When Ba2NiSi (Pmmn) is calculated with r2SCAN, the r.m.s. velocity on the Fermi surface is 3.49 10⁵ m/s.
We ran r2SCAN on Ba2Nb5O9 (P4/mmm) and found that its r.m.s. velocity on the Fermi surface is 5.75 10⁵ m/s.
We ran r2SCAN on Lu3Ni2Ge3 (Cmcm) and found that its r.m.s. velocity on the Fermi surface is 4.19 10⁵ m/s.
When ScOs (Pm-3m) is calculated with r2SCAN, the r.m.s. velocity on the Fermi surface is 5.83 10⁵ m/s.
We ran r2SCAN on Fe2Ir5Sc (I4/mmm) and found that its r.m.s. velocity on the Fermi surface is 2.54 10⁵ m/s.
We ran r2SCAN on SbZr (Cmcm) and found that its r.m.s. velocity on the Fermi surface is 2.35 10⁵ m/s.
When LiRuPdGe (Pnma) is calculated with r2SCAN, the r.m.s. velocity on the Fermi surface is 5.64 10⁵ m/s and the plasma frequency anisotropy ωp,max/ωp,min is 1.17.
When PbMo6S8 (R-3) is calculated with r2SCAN, the r.m.s. velocity on the Fermi surface is 1.47 10⁵ m/s and the plasma frequency anisotropy ωp,max/ωp,min is 1.26.
When SiTa (Cmcm) is calculated with r2SCAN, the r.m.s. velocity on the Fermi surface is 6.39 10⁵ m/s.
When CaPRh (Pnma) is calculated with r2SCAN, the r.m.s. velocity on the Fermi surface is 3.80 10⁵ m/s.
When L12 TaCo3 (Pm-3m) is calculated with r2SCAN, the r.m.s. velocity on the Fermi surface is 3.39 10⁵ m/s and the difference in squared plasma frequency (majority spin minus minority spin) is -6.4 eV².
When MoNiP2 (P63/mmc) is calculated with r2SCAN, the r.m.s. velocity on the Fermi surface is 4.78 10⁵ m/s.
We ran r2SCAN on Mn3GaN (Pm-3m) and found that its r.m.s. velocity on the Fermi surface is 4.29 10⁵ m/s and its difference in squared plasma frequency (majority spin minus minority spin) is 3.3 eV².
When AlAu2Li (Fm-3m) is calculated with r2SCAN, the r.m.s. velocity on the Fermi surface is 13.77 10⁵ m/s.
We ran r2SCAN on Mg2Ga5 (I4/mmm) and found that its r.m.s. velocity on the Fermi surface is 9.10 10⁵ m/s and its plasma frequency anisotropy ωp,mid/ωp,min is 1.4.
When PtIrSe4 (P2/m) is calculated with r2SCAN, the r.m.s. velocity on the Fermi surface is 6.52 10⁵ m/s and the difference between the largest and smallest ωp from the r²SCAN meta-GGA is 1.21 eV.
When PdSiTi (Pnma) is calculated with r2SCAN, the r.m.s. velocity on the Fermi surface is 2.26 10⁵ m/s.
When Co2Fe3Th (P6/mmm) is calculated with r2SCAN, the r.m.s. velocity on the Fermi surface is 3.42 10⁵ m/s and the difference in squared plasma frequency (majority spin minus minority spin) is 3.1 eV².
When YPd2Ga (Pnma) is calculated with r2SCAN, the r.m.s. velocity on the Fermi surface is 3.87 10⁵ m/s.
We ran r2SCAN on ScGe (Cmcm) and found that its r.m.s. velocity on the Fermi surface is 5.00 10⁵ m/s.
When Se2Ta5 (I4/mmm) is calculated with r2SCAN, the r.m.s. velocity on the Fermi surface is 4.20 10⁵ m/s and the average in-plane plasma frequency (r2SCAN) is 4.30 eV.
We ran r2SCAN on CsRhCd4As2 (P4/mmm) and found that its r.m.s. velocity on the Fermi surface is 4.90 10⁵ m/s and its plasma frequency anisotropy ωp,mid/ωp,min is 1.1.